formula & symmetry & system & method & remark & result \\
\hline
HfO$_{2}$ (T phase, P42/nmc symmetry) & - & clamped to the polar phase's (101) plane at +3% biaxial strain, in its own lowest orientation & r2SCAN & not checked against measurements; the tetragonal cell is distorted, and is tetragonal only on average & shortest edge of the pseudocubic cell 5.049 Å; middle edge of the pseudocubic cell 5.181 Å; longest edge of the pseudocubic cell 5.208 Å \\
the gas-phase dissociative electron attachment e⁻ + HfF4(CO) → HfF3(CO) + F⁻ & - & - & ωB97M-V//ωB97X-D3(BJ) & not checked against measurements & thermochemical threshold energy at 0 K 3.30 eV \\
thermal ALD of Rh on Rh(111) from Rh(CH2CHCHCH2)Cp, then CH3CH2OH & - & doses: 10 Pa for 2 s then 100 Pa for 10 s, with 5 s purges & a mean-field microkinetic model on optB88-vdW//rev-vdW-DF2 (worse than guessing on published processes) & this model missed its lab check; the precursor already loosens a ligand as it lands; the model has no sink for the precursor's carbon, so any that stays limits growth; no growth of Rh, with solid C favoured; that may be false, as this functional puts deposition too far uphill & net Rh growth per cycle (200 °C) 0.00 atoms/nm²; net Rh growth per cycle (300 °C) 0.00 atoms/nm²; net Rh growth per cycle (400 °C) 0.015 atoms/nm² \\
polar orthorhombic (Pca21) HfO$_{2}$ with Sm on 12.5% of the cation sites and compensating vacancies on 3.12% of the O sites & - & stress-free, one quasi-random Hf28Sm4O62 cell & r2SCAN+rVV10 & - & mean static permittivity (at fixed strain) 22.3; static permittivity along the long axis a (at fixed strain) 19.6; static permittivity along b (at fixed strain) 22.6; static permittivity along the polar axis c (at fixed strain) 24.6 \\
β-Si$_{3}$N$_{4}$(0001) surface with 6.0 NH$_{2}$ and 6.0 NH groups per nm² & - & C atom (in C2H11AlHfN3; bonded to 3 H and Al; C-Al 1.97 Å) of the adsorbed product of the step Hf-N-H* + AlMe3 → Hf-N-AlMe2* + CH4 (earlier: HfCl4 binds at N-H and loses Cl as HCl, then NH3 replaces the grafted group's Cl with NH2, releasing HCl (three times)), coverage 0.67 per nm² & PBEsol ΔSCF on r2SCAN+rVV10 geometries & not checked against measurements; the product may have lower forms & core-level C 1s binding-energy shift (relative to C bonded to 3 H and Al in gaseous AlMe3) -2.61 eV \\
wurtzite aluminium nitride & - & vacancy–C complex (v$_\text{N}$–C$_\text{N}$), charge +3, spin 1/2, about Cs symmetry, nucleus: N with 4 Al at 1.88 to 1.92 Å, 3.08 Å from the atom with the most spin, mean of 2 alike & HSE06 & - & principal ¹⁴N hyperfine value (smallest in size) 2.70 MHz; principal ¹⁴N hyperfine value (middle in size) 2.72 MHz; principal ¹⁴N hyperfine value (largest in size) 13.3 MHz; core-polarization part of the isotropic ¹⁴N hyperfine coupling -3.39 MHz \\
Pd2Al3 & P-3m1 & Al vacancy, the 1a Al site & LAK + defect scattering theory & not checked against measurements & residual resistivity in the dilute limit (averaged over directions) 15.7 μΩ cm per at.% \\
overall reaction MoCl$_{4}$ (g) + 2H$_{2}$ (g) → Mo (s) + 4HCl (g) & - & - & ωB97M-V with measured sublimation enthalpies & this method missed its lab check & reaction enthalpy at 298 K -0.59 eV \\
diamond(111), with one H on each top C atom & - & reaction C-H* + SiMe3(NMe2) → C-SiMe3* + HNMe2 (ligand exchange on a hydrogen-ended surface), 0.88 nm² cell & r2SCAN+rVV10 & - & zero-point correction to the adsorption energy before reaction 0.00 eV; zero-point correction to the reaction energy (from the separated reactants to the separated products) -0.03 eV \\
the gas-phase reaction SnMe3(NEtMe) → SnMe3(NHMe) + C2H4 & - & - & r2SCAN-D4//PBE0-D3(BJ) & not checked against measurements & reaction enthalpy at 298 K 84.0 kJ/mol \\
asymmetric 52.2° grain boundary (5 -11 3)/(-5 -9 7) (Σ31) in fluorite NiSi2 & - & - & PBEsol + Landauer transport & the same calculation in r2SCAN missed its lab check on pure metals' clean boundaries; may not be converged & specific resistance 3.15 fΩ m²; mean electron reflection probability (incident from the (5 -11 3) grain) 64.7 %; mean electron reflection probability (incident from the (-5 -9 7) grain) 66.1 %; Landauer conductance per area 0.2076 ×10¹⁵ S/m² \\
Sc segregated at the Σ9 (221)[1$\bar{1}$0] symmetric tilt grain boundary in fcc Cu & - & one solute atom per 0.77 nm² & PBEsol & only its sign in r2SCAN was checked against measurements & Rice-Wang change in the work of separation per solute atom (negative if embrittling) (solute left where the cleavage finds it) 0.16 eV \\
aqueous [ScF4(H2O)2]⁻ & - & octahedral, singlet & B3LYP-D4/C-PCM with 12 explicit outer waters & - & mean bond length from Sc to F 2.003 Å; mean bond length from Sc to water 2.214 Å; number of hydrogen bonds donated to the outer waters 4; number of hydrogen bonds accepted from the outer waters 6 \\
rock-salt titanium(IV) carbide & No. 225 & N$_\text{i}$ migration, path: the lowest for long-range travel & RPBE & a rival form or path lies close; not checked against measurements & lowest principal value of the saddle's elastic dipole less the ground state's orientation average (positive if it expands the crystal) -5.4 eV; middle principal value of the saddle's elastic dipole less the ground state's orientation average (positive if it expands the crystal) 3.9 eV; highest principal value of the saddle's elastic dipole less the ground state's orientation average (positive if it expands the crystal) 10.0 eV \\
amorphous In-Ga-Zn oxide (In:Ga:Zn = 5:1:6) & - & O vacancy (charge +1; the missing O was bonded to 2 In and 2 Zn; nearest metals In at 2.0 Å, Zn at 2.1 Å, In at 2.2 Å, Zn at 2.6 Å and Ga at 3.6 Å) & r2SCAN & not checked against measurements; a learned potential made the glass; this form is never the stable one in HSE06 & standard deviation of the whole ESR pattern from In, Ga and H hyperfine splittings 406.0 mT; standard deviation of the whole ESR pattern from In, Ga and H hyperfine splittings (without the nucleus that adds most) 28.8 mT; participation ratio of the spin (as a share of a cell of about 160 atoms) 0.038 \\
RP-phase Sr$_{2}$TiO$_{4}$ & - & (001) film clamped to the lattice of SrRuO3, space group I4/mmm, the ideal Ruddlesden-Popper cell's axes a ≤ b, single domain at 0 K and fixed strain & PBEsol & the same calculation in r2SCAN+rVV10 missed its lab check & permittivity between fields of ±1 MV/cm (normal to the film) 19.1; polarization induced by 1 MV/cm (normal to the film) 1.60 μC/cm²; energy density stored at 1 MV/cm (normal to the film) 0.80 J/cm³ \\